Computed values

Task: estimate the PBE0-D3(BJ)//ωB97X-D3(BJ) result for the ionizing electron–Ni(CO)₃(NH₃) collision producing Ni(CO)₂(NH₃) + CO⁺ + 2e in the gas phase (remark: not checked against measurements).
Answer: 0 K thermochemical threshold energy 15.11 eV

Task: estimate the r2SCAN+rVV10 result for amorphous HfO₂ with F (rearranged, 0.8 O replaced per nm², 2 F added per O removed) (surface area of 1.20 nm² per cell) (remark: one patch of a glass that a learned potential made).
Answer: mean net atomic charge (Bader) before modification, surface Hf that gains 2 added F neighbors 2.74 e, mean net atomic charge (Bader) after modification, surface Hf with 2 added F neighbors 2.80 e, mean bond distance ⟨r⟩ before surface treatment for the surviving backbonds to F and O of a surface Hf atom to which the treatment attaches 2 new F 2.102 Å and mean interatomic distance along the retained back-bonds between surface Hf bound to 2 newly introduced F and its F and O neighbours, following modification 2.109 Å

Task: estimate the ωB97M-V with measured sublimation enthalpies result for the reaction 1/2 [RuCl2(CO)3]2(g) + HCHO(g) → Ru(s) + 4 CO(g) + 2 HCl(g) (remark: this method missed its lab check).
Answer: Δ_rH(298 K) 1.77 eV

Q: What does HSE06 on r2SCAN geometries (VASP) give for interstitial helium at an intrinsic stacking fault on the (111) plane of indium(III) arsenide (No. 216) (0 charge state, referenced to its preferred site in the bulk) (remark: not checked against measurements)?
A: The relative energy of the site coordinated by 3 In and 3 As atoms, 1.9 Å from the fault centre towards the anion-terminated face is -0.164 eV.

Q: What does HSE give for oxygen vacancy (V_O) close to the interface between amorphous HfO₂ and amorphous In₂O₃ (5.4 Å into the amorphous HfO2 from interface 1, total charge +1, reaction: H in the O vacancy → the vacancy + H on a nearby anion) (remark: one path at one site in one model; an end point may not be fully relaxed; not checked against measurements)?
A: The ΔE‡ (forward) is 2.34 eV.

Q: What does rev-vdW-DF2 give for SiClCH₃(ads) → CH₃(ads) + SiCl(ads) on mixed-terminated (Ni/Si) NiSi(111) (remark: this method missed its lab check)?
A: The intrinsic activation energy of the surface step, from the adsorbed reactant is 1.06 eV.

Q: What does LAK on r2SCAN+rVV10 geometries give for 2H-WS2 (P63/mmc) with Ta on 2% of the W sites (3.7×10²⁰ cm⁻³) (bulk layered crystal, periodic array of neutral dopants, at the undoped r2SCAN+rVV10 lattice, no spin-orbit coupling) (remark: the same calculation in HSE06 missed its lab check)?
A: The hole conductivity effective mass is 0.705 m_0 and the intraband plasma frequency is 0.848 eV.

Task: estimate the rev-vdW-DF2 result for the reaction CH3C(CH)CH* → CH3C(C)CH* + H* on Si-terminated Mo3Si(110).
Answer: breaking C-H bond distance at the TS 1.75 Å, magnitude of the imaginary vibrational wavenumber at the saddle point, slab kept rigid 575 cm⁻¹, net adsorbate charge at the transition state from Bader analysis -2.06 e and ZPE correction to the forward barrier -0.14 eV

Task: estimate the harmonic transition-state theory on optB88-vdW//rev-vdW-DF2 result for the reaction Ir(MeCp)(chd)* → Ir(cyclo[C(CH2)CHCHCHCH])(chd)* + H* on Ir(111) (chd: 1,3-cyclohexadiene) (remark: the same calculation in rev-vdW-DF2 missed its lab check on barriers).
Answer: log10 k_f(200 °C) in s⁻¹ 6.5, log10 k_f(300 °C) in s⁻¹ 7.8, log10 k_f(400 °C) in s⁻¹ 8.7, log10 of the reverse rate coefficient in s⁻¹ per surface site at 300 °C, for unit coverages of the reacting species -14.6 and log10 of the reaction probability per incident gas molecule at 300 °C -0.1

Q: What does RPBE give for H segregant at the Ti-terminated Ir(111)/TiN(111) coincidence interface (one solute atom per 1.02 nm², with TiN strained 0.8% and 0.8% to fit a 16:13 surface-cell match at 13.9° rotation) (remark: not checked against measurements; an idealized interface, with no sites tried inside the TiN)?
A: The segregation energy at the most stable site, relative to an interstitial site in bulk Ir (negative = favorable segregation) is -0.72 eV.

Q: What does B2GP-PLYP-D3(BJ)//ωB97X-D3(BJ) give for the ionizing electron–InH(NH₃) collision producing InH + NH₃⁺ + 2e in the gas phase (remark: not checked against measurements)?
A: The 0 K thermochemical threshold energy is 10.42 eV.

Task: estimate the r2SCAN+rVV10 result for the etch step (*Ge)2(*GeCl)GeCl + Cl2(g) → (*Ge)2GeCl2 + *GeCl2 (Cl2 breaking the Ge-Ge dimer bond) on (2×1) Ge(100) with Cl on every dimer atom, one each (surface area of 1.28 nm² per cell) (remark: not checked against measurements).
Answer: binding energy of the reactant on the surface before reaction (negative if bound) -0.18 eV and ΔE_rxn (separated reactants → product) -1.74 eV